DFT results

RhLaF6 [R-3] / r²SCAN (remark: doubtful: it relaxed to a cell whose proportions differ from the given one's by over 8%) / E_form: -3.07 eV per atom
V2CoS6 [C2/m] / rVV10 (remark: without LO-TO splitting) / top zone-centre optical mode: 417 cm^-1